Computed values

We ran DFT (PBEsol) on Ca$_{5}$Pd$_{4}$Ag [P4/mmm, No. 123] and found that its formation energy is -0.56 eV/atom.
When the (10-11) surface of V7Co6 [R-3m] (4.0 Å film) is calculated with DFT (LDA) (remark: doubtful: it includes the strain energy of another functional's geometry), the surface energy is 3.44 J/m2.
We ran hybrid DFT (HSE06) on a Sr$_{2}$ZnNAs(100) slab [P2$_{1}$/m, No. 11] (13.0 Å slab) and found that its ionization potential is 2.49 eV.
We ran DFT (LDA) on a MgBeSe$_{2}$(010) slab [Cm, No. 8] (9.6 Å slab) and found that its ionization potential is 6.12 eV.
We ran DFT (r2SCAN) on a Zr$_{2}$InN(001) slab [Cmcm, No. 63] (9.2 Å slab) and found that its surface energy is 1.28 J/m2.
We ran MS2 on a gallium dopant on a silicon site (10-fold site) in Co$_{2}$AuSi$_{4}$ [R$\bar{3}$m, No. 166] (substituted fraction x = 1/16) (remark: doubtful: it includes the strain energy of another functional's geometry) and found that its substitution energy is 0.43 eV.
We ran PBEsol+DMFT on a gold dopant on a nickel site in Pt$_{2}$NiZn [P4/mmm, No. 123] (substituted fraction x = 1/8) and found that its largest lasting moment of a d shell in the paramagnet is 0.413 μB and its largest instantaneous moment of a d shell is 1.041 μB.
When Bi3InSe6 [Cmc21] is calculated with DFT (r2SCAN), the volume is 29.1 Å³/atom.
When a neutral tin-site vacancy in ordered Sn$_{0.25}$Si$_{0.25}$Ge$_{0.5}$ [P$\bar{4}$m2, No. 115] (periodic cell with 32 atoms) is calculated with hybrid DFT (HSE06), the computed gap between filled and empty levels is 0.000 eV.
When CaSc$_{2}$In$_{9}$ [P4/mmm, No. 123] is calculated with MS-PBEl, the density of states within about 0.4 eV of the Fermi level is 0.462 states/eV per atom.
We ran hybrid DFT (HSE06) on Mg2Cd4Se3S2Te [Cm] and found that its mean distance from Se to its 4 nearest neighbours is 2.644 Å and its mean distance from S to its 4 nearest neighbours is 2.543 Å.
When an ordered In$_{0.6}$Al$_{0.4}$P$_{0.6}$Sb$_{0.4}$(010) slab [Cm, No. 8] (4.2 Å slab) is calculated with DFT (PBEsol), the electron affinity is 3.70 eV.